Pd₄In₃Sn₂ (C2/m) by DFT (PBEsol) -> computed band-gap energy 0.00 eV
Ti₃S₄SeTe (P3m1), under 8 GPa pressure by HSE06+D3(BJ) -> computed band-gap energy 0.00 eV
chalcopyrite ZnSnAs2 (I-42d), +2.4% uniaxial strain along [110], other dimensions held by HSE06 hybrid DFT -> computed band-gap energy 0.52 eV; vs lab value: unstrained ZnSnAs2 (I-42d): band gap 0.67 eV
ZrNbMn2Ge2 (P4mm) by DFT (PBEsol) -> computed band-gap energy 0.00 eV
Sc₃Ag₂ (I4/mmm) by HISS -> computed band-gap energy 0.00 eV
C8H6I4 (P-1), at 3 GPa by r2SCAN+D3(BJ) -> computed band-gap energy 2.25 eV
TiZr₂S₅Se (Cm), (001)-plane biaxial strain: -2.25%, cell clamped out of plane by vdW-DF-C09 -> computed band-gap energy 0.19 eV
Sn2W2S3Se5 (P3m1) by HSEsol -> computed band-gap energy 0.00 eV
Ag₂MgSiSeTe₃ (Cm) by DFT (PBEsol) -> computed band-gap energy 0.53 eV
AgNi3Al4 (P4/mmm) by HSE06 hybrid DFT -> computed band-gap energy 0.00 eV
Ag₂GeSiTe₄ (Fmm2), +2% [001] uniaxial strain by HSE12s -> computed band-gap energy 0.60 eV
Ba2CuAgSb2 (P-6m2), -1% uniaxial strain along [11-20] by PBEsol+U -> computed band-gap energy 0.00 eV
AuAgIn₂ (P3m1) by DFT-LDA -> computed band-gap energy 0.00 eV
PbLiSeF (P4/nmm) by DFT (PBEsol) -> computed band-gap energy 1.32 eV
Sn4Se3SC4N4F4 (Pm), -0.75% biaxial strain in the (001) plane by rev-vdW-DF2 -> computed band-gap energy 2.57 eV
C₆H₆AlIO₂ (P1̄) by HSE03 -> computed band-gap energy 3.81 eV